Simulation summary

Within HISS + one-dimensional multiphonon theory with HSE06 coupling, the complex formed by F at an interstitial site and Ge on a lattice site in diamond cubic Si [Fd-3m, No. 227] (M<sub>tot</sub> = 1 μ_B at q = 0, M<sub>tot</sub> = 0 μ_B at q = -1, metastable state at q = 0) (remark: one charge is never the lowest (negative U); the pair isn't bound at some charges; from an extrapolated curve; near or past the s-wave limit, so it only shows fast capture; such values missed their lab check badly, and real capture can be far faster) is found to have a direct nonradiative multiphonon hole capture cross section at T = 300 K, initial charge state -1 of 8.8e-13 cm².

A Mo atom occupying a Ga lattice site in β-Ga<sub>2</sub>O<sub>3</sub> (Ga site in a shell of 4 O, mean radius 1.84 Å, charge states +3 and +2 with net moments of 0 μB and 1 μB respectively, the +2 state being metastable) was studied in r²SCAN + one-dimensional multiphonon theory with HSE06 coupling (remark: from an extrapolated curve; other routes probably dominate; such values missed their lab check badly, and real capture can be far faster), where its direct multiphonon electron capture cross-section at 300 K, charge state +3 equals 7e-15 cm².

Within HISS + one-dimensional multiphonon theory with HSE06 coupling, a Cr atom occupying an Al lattice site in wurtzite AlN (overall spin moment 2 μB when the defect charge is +1, 3 μB when it is 0) (remark: other routes probably dominate; such values missed their lab check badly, and real capture can be far faster) is found to have a direct nonradiative multiphonon hole capture cross section at T = 300 K, initial charge state 0 of 2.3e-23 cm².

The complex formed by a P atom occupying a N lattice site and a Ca atom occupying a Ga lattice site in hexagonal GaN (M<sub>tot</sub> = 1 μ_B at q = +2, M<sub>tot</sub> = 0 μ_B at q = +1, metastable state at q = +1) was studied in HISS + one-dimensional multiphonon theory with HSE06 coupling (remark: it has rearranged away from the named sites; one charge is never the lowest (negative U); from an extrapolated curve; such values missed their lab check badly, and real capture can be far faster), where its direct nonradiative multiphonon hole capture cross section at T = 300 K, initial charge state +1 equals 6.3e-17 cm².

Within DD-r²SCAN + one-dimensional multiphonon theory with HSE06 coupling, a W atom occupying a Hf lattice site in polar orthorhombic HfO<sub>2</sub> [Pca2<sub>1</sub>, No. 29] (overall spin moment 2 μB when the defect charge is -2, 1 μB when it is -3) (remark: one charge is never the lowest (negative U); depends on where the coupling is taken; such values missed their lab check badly, and real capture can be far faster) is found to have a direct multiphonon electron capture cross-section at 300 K, charge state -2 of 1.5e-17 cm².

The complex formed by H at an interstitial site and a C atom occupying an O lattice site in ordered Hf<sub>0.5</sub>Zr<sub>0.5</sub>O<sub>2</sub> [Pc, No. 7] (O site, 1 Hf + 2 Zr neighbours at a mean 2.11 Å, net moment 0 μB at charge +1 and 1 μB at charge 0) was studied in HSE06 + one-dimensional multiphonon theory (remark: a lower electronic state was found; one charge is never the lowest (negative U); the carrier changes its orbital on the way; one vibration describes it poorly; the host also self-traps holes; such values missed their lab check badly, and real capture can be far faster), where its direct nonradiative multiphonon hole capture cross section at T = 300 K, initial charge state 0 equals 4.1e-18 cm², its direct nonradiative multiphonon hole capture cross section at T = 150 K, initial charge state 0 equals 2.7e-18 cm², its direct nonradiative multiphonon hole capture cross section at T = 450 K, initial charge state 0 equals 7.4e-18 cm², its C<sub>p</sub> (300 K, direct multiphonon capture, defect charge q = 0 before capture) equals 3e-11 cm³/s and its thermal activation energy of σ<sub>p</sub> near 300 K, hole capture by the defect in charge state 0 equals 0.03 eV.

Within r²SCAN + one-dimensional multiphonon theory with HSE06 coupling, a Tc atom occupying a Zn lattice site in wurtzite ZnO [P6<sub>3</sub>mc, No. 186] (overall spin moment 2 μB when the defect charge is +3, 1 μB when it is +2) (remark: the spin is unsure; the repulsion is overstated; such values missed their lab check badly, and real capture can be far faster) is found to have a direct nonradiative multiphonon hole capture cross section at T = 300 K, initial charge state +2 of 1.4e-22 cm².

Within HISS + one-dimensional multiphonon theory with HSE06 coupling, a Ni atom occupying a La lattice site in A-type La<sub>2</sub>O<sub>3</sub> (overall spin moment 3 μB when the defect charge is 0, 2 μB when it is -1) (remark: the carrier changes its orbital on the way; the host also self-traps holes; from an extrapolated curve; other routes probably dominate; depends on where the coupling is taken; such values missed their lab check badly, and real capture can be far faster) is found to have a direct nonradiative multiphonon hole capture cross section at T = 300 K, initial charge state -1 of 1.2e-15 cm².

Sb on Y's site in cubic Y2O3 [Ia-3] (on the Y site with 6 O neighbours at a mean 2.28 Å, net spin 0 μB at charge 0 and 1 μB at charge -1, in a metastable form at charge -1) was studied in r²SCAN + one-dimensional multiphonon theory with HSE06 coupling (remark: one charge is never the lowest (negative U); from an extrapolated curve; other routes probably dominate; such values missed their lab check badly, and real capture can be far faster), where its direct multiphonon electron capture cross-section at 300 K, charge state 0 equals 7.2e-20 cm².

The complex formed by H at an interstitial site and a vacancy on the C sublattice in 4H-SiC [P6<sub>3</sub>mc, No. 186] (hexagonal C site, spin moment 1 μB in charge state +2 and 0 μB in charge state +1, metastable in charge state +1) was studied in r²SCAN + one-dimensional multiphonon theory with HSE06 coupling (remark: one charge is never the lowest (negative U); other routes probably dominate; such values missed their lab check badly, and real capture can be far faster), where its direct nonradiative multiphonon hole capture cross section at T = 300 K, initial charge state +1 equals 1.8e-20 cm².

Within HISS + one-dimensional multiphonon theory with HSE06 coupling, a Pd atom occupying a Mg lattice site in rock-salt MgO (overall spin moment 2 μB when the defect charge is 0, 1 μB when it is -1) (remark: from an extrapolated curve; depends on where the coupling is taken; such values missed their lab check badly, and real capture can be far faster) is found to have a direct multiphonon electron capture cross-section at 300 K, charge state 0 of 5.4e-18 cm².

Within r²SCAN + one-dimensional multiphonon theory with HSE06 coupling, a Tc atom occupying a Si lattice site in β-Si<sub>3</sub>N<sub>4</sub> (overall spin moment 2 μB when the defect charge is +1, 1 μB when it is 0) (remark: such values missed their lab check badly, and real capture can be far faster) is found to have a direct nonradiative multiphonon hole capture cross section at T = 300 K, initial charge state 0 of 9.8e-18 cm².

The complex formed by H at an interstitial site and a vacancy in diamond (C) (overall spin moment 0 μB when the defect charge is +1, 1 μB when it is 0) was studied in HISS + one-dimensional multiphonon theory with HSE06 coupling (remark: may be a broken-symmetry spin state; from an extrapolated curve; other routes probably dominate; such values missed their lab check badly, and real capture can be far faster), where its direct nonradiative multiphonon hole capture cross section at T = 300 K, initial charge state 0 equals 8.9e-16 cm².

Mg on Zn's site next to interstitial F in InGaZnO4 [P2/m] (with its cations ordered, net spin 2 μB at charge +1 and 1 μB at charge 0, in a metastable form at charge 0) was studied in HSE06 + one-dimensional multiphonon theory (remark: the same atoms are lower as another defect; the spin is unsure; the carrier changes its orbital on the way; from an extrapolated curve; other routes probably dominate; such values missed their lab check badly, and real capture can be far faster), where its direct multiphonon electron capture cross-section at 300 K, charge state +1 equals 1.1e-17 cm², its direct multiphonon electron capture cross-section at 150 K, charge state +1 equals 2e-18 cm², its direct multiphonon electron capture cross-section at 450 K, charge state +1 equals 3.3e-17 cm², its direct multiphonon rate coefficient for electron capture at T = 300 K into the defect with initial charge q = +1 equals 2.6e-10 cm³/s, its E<sub>a</sub> of the electron capture cross section around 300 K, defect initially in charge state +1 equals 0.07 eV and its direct nonradiative multiphonon hole capture cross section at T = 300 K, initial charge state 0 equals 2.6e-18 cm².

Within r²SCAN + one-dimensional multiphonon theory with HSE06 coupling, a W atom occupying an Al lattice site in sapphire (Al<sub>2</sub>O<sub>3</sub>) (overall spin moment 0 μB when the defect charge is +3, 1 μB when it is +2) (remark: a lower state was found; the repulsion is overstated; such values missed their lab check badly, and real capture can be far faster) is found to have a direct nonradiative multiphonon hole capture cross section at T = 300 K, initial charge state +2 of 1.2e-23 cm².

Within DD-r²SCAN + one-dimensional multiphonon theory with HSE06 coupling, a Pt atom occupying a Ge lattice site in argutite (GeO<sub>2</sub>) (overall spin moment 1 μB when the defect charge is +1, 0 μB when it is 0) (remark: from an extrapolated curve; such values missed their lab check badly, and real capture can be far faster) is found to have a direct nonradiative multiphonon hole capture cross section at T = 300 K, initial charge state 0 of 7e-15 cm².

Within HSE06 + one-dimensional multiphonon theory, a Mn atom occupying a Sn lattice site in rutile SnO<sub>2</sub> (overall spin moment 4 μB when the defect charge is +1, 3 μB when it is 0) (remark: the carrier changes its orbital on the way; other routes probably dominate; such values missed their lab check badly, and real capture can be far faster) is found to have a direct multiphonon electron capture cross-section at 300 K, charge state +1 of 3.8e-23 cm², a direct multiphonon electron capture cross-section at 150 K, charge state +1 of 3.8e-24 cm², a direct multiphonon electron capture cross-section at 450 K, charge state +1 of 2.8e-22 cm², a direct multiphonon rate coefficient for electron capture at T = 300 K into the defect with initial charge q = +1 of 9.3e-16 cm³/s and an E<sub>a</sub> of the electron capture cross section around 300 K, defect initially in charge state +1 of 0.12 eV.

Within DD-r²SCAN + one-dimensional multiphonon theory with HSE06 coupling, a Te atom occupying an O lattice site in cubic In<sub>2</sub>O<sub>3</sub> (overall spin moment 1 μB when the defect charge is +5, 0 μB when it is +4) (remark: one charge is never the lowest (negative U); it has rearranged away from the named sites; an unsure charge correction; from an extrapolated curve; other routes probably dominate; depends on where the coupling is taken; such values missed their lab check badly, and real capture can be far faster) is found to have a direct multiphonon electron capture cross-section at 300 K, charge state +5 of 3.2e-20 cm².

Within DD-r²SCAN + one-dimensional multiphonon theory with HSE06 coupling, a Sb atom occupying a Zr lattice site in monoclinic ZrO<sub>2</sub> [P2<sub>1</sub>/c, No. 14] (overall spin moment 0 μB when the defect charge is +1, 1 μB when it is 0) (remark: one charge is never the lowest (negative U); from an extrapolated curve; near or past the s-wave limit, so it only shows fast capture; such values missed their lab check badly, and real capture can be far faster) is found to have a direct multiphonon electron capture cross-section at 300 K, charge state +1 of 8.5e-14 cm².

Within DD-r²SCAN + one-dimensional multiphonon theory with HSE06 coupling, a Zn atom occupying a Ti lattice site in anatase TiO<sub>2</sub> (overall spin moment 2 μB when the defect charge is +2, 1 μB when it is +1) (remark: the same atoms are lower as another defect; from an extrapolated curve; other routes probably dominate; such values missed their lab check badly, and real capture can be far faster) is found to have a direct multiphonon electron capture cross-section at 300 K, charge state +2 of 4.2e-22 cm².

Within DD-r²SCAN + one-dimensional multiphonon theory with HSE06 coupling, a vanadium atom occupying a Ti lattice site in tetragonal SrTiO<sub>3</sub> (overall spin moment 0 μB when the defect charge is +1, 1 μB when it is 0) (remark: depends on the cell's size; may include a distortion of the host itself; from an extrapolated curve; such values missed their lab check badly, and real capture can be far faster) is found to have a direct multiphonon electron capture cross-section at 300 K, charge state +1 of 8.6e-15 cm².

Within HISS + one-dimensional multiphonon theory with HSE06 coupling, Nb on In's site in zinc-blende InP [F-43m] (net spin 0 μB at charge +2 and 1 μB at charge +1) (remark: other routes probably dominate; such values missed their lab check badly, and real capture can be far faster) is found to have a direct nonradiative multiphonon hole capture cross section at T = 300 K, initial charge state +1 of 6.1e-20 cm².

A vacancy on the Te sublattice in zinc-blende CdTe [F-43m, No. 216] (overall spin moment 1 μB when the defect charge is +1, 0 μB when it is 0) was studied in r²SCAN + one-dimensional multiphonon theory with HSE06 coupling (remark: one charge is never the lowest (negative U); one vibration describes it poorly; near or past the s-wave limit, so it only shows fast capture; such values missed their lab check badly, and real capture can be far faster), where its direct multiphonon electron capture cross-section at 300 K, charge state +1 equals 2.6e-13 cm².

A Si atom occupying a B lattice site in h-BN [P6<sub>3</sub>/mmc, No. 194] (overall spin moment 0 μB when the defect charge is +1, 1 μB when it is 0) was studied in HSE06 + one-dimensional multiphonon theory (remark: one vibration describes it poorly; from an extrapolated curve; near or past the s-wave limit, so it only shows fast capture; such values missed their lab check badly, and real capture can be far faster), where its direct multiphonon electron capture cross-section at 300 K, charge state +1 equals 3.8e-13 cm², its direct multiphonon electron capture cross-section at 150 K, charge state +1 equals 8.2e-13 cm², its direct multiphonon electron capture cross-section at 450 K, charge state +1 equals 2.3e-13 cm², its direct multiphonon rate coefficient for electron capture at T = 300 K into the defect with initial charge q = +1 equals 4.1e-06 cm³/s and its E<sub>a</sub> of the electron capture cross section around 300 K, defect initially in charge state +1 equals -0.03 eV.

Within r²SCAN + one-dimensional multiphonon theory with HSE06 coupling, C on Ge's site next to P on Ge's site in diamond-cubic Ge [Fd-3m] (net spin 1 μB at charge 0 and 0 μB at charge -1) (remark: the pair isn't bound at some charges; from an extrapolated curve; other routes probably dominate; such values missed their lab check badly, and real capture can be far faster) is found to have a direct nonradiative multiphonon hole capture cross section at T = 300 K, initial charge state -1 of 4.2e-16 cm².